Simulation summary

We ran DFT-PBEsol on the (11-20) surface of HgBiAs (R3m) (4.0 Å film) (remark: doubtful) and found that its mean density of states in a window of roughly ±0.2 eV centred on E$_F$ is 0.520 states/eV per atom. We ran HISS on the (0001) surface of Ag3ZnIn3 (P63/mmc) (11.1 Å film) and found that its mean density of states in a window of roughly ±0.2 eV centred on E$_F$ is 0.348 states/eV per atom. When the (110) surface plane of TiPt$_2$CuAl$_2$ (P2/m, No. 10) (t$_{film}$ = 7.5 Å) is calculated with DFT-r2SCAN, the mean density of states in a window of roughly ±0.2 eV centred on E$_F$ is 0.639 states/eV per atom. When a (100) film of Ag8Cu (about 9 Å thick ({731} on the underlying cubic axes), with Pd for the outermost Ag) is calculated with DFT-r2SCAN, the mean density of states in a window of roughly ±0.2 eV centred on E$_F$ is 0.310 states/eV per atom.